Calculated properties

When beta-elemental gallium is calculated with PET-OMat-S (machine-learned potential) (remark: doubtful: it relaxed to a cell whose proportions differ from the given one's by over 8%), the E − E(I-43d) is -17.34 meV/atom.
We ran GGA-PBE on tetragonal Rb2Sn2H5Br [P4/mmm] and found that its density is 3.603 g/cm^3, its avg. NN distance r_NN is 2.473 Å, its a-axis lattice constant is 4.571 Å, its lattice parameter c is 10.88 Å and its ⟨d⟩ from the Sn site to its 5 NNs is 2.243 Å.
When cubic Sr-Bi compound Sr4Bi3 [I-43d] (uniaxial strain ∥ [111]: +2.4%) is calculated with GGA-PBEsol, the strain-induced change in total energy is 1.606 meV/atom and the tension-positive uniaxial stress is 0.708 GPa.
We ran r2SCAN+SOC on hexagonal titanium aluminum carbide Ti3Al3C5 [P63/mmc] (in the unit cell of Hf3Al3C5) and found that its electronic DOS in a window of about ±0.4 eV centered on the Fermi energy is 0.143 states/eV per atom.